Calculated properties

Li4SeS (P4/mmm) by HSE06+D3(BJ) (remark: doubtful: it includes the strain energy of another functional's geometry) → mixing enthalpy with respect to Fm-3m Li2S and Fm-3m Li2Se 6.698 meV/atom
Li8Se3S (Pm-3m) by DFT (r2SCAN) → mixing enthalpy with respect to Fm-3m Li2S and Fm-3m Li2Se 4.747 meV/atom
Li8SeS3 (Pm-3m) by DFT (r2SCAN) → mixing enthalpy with respect to Fm-3m Li2S and Fm-3m Li2Se 5.111 meV/atom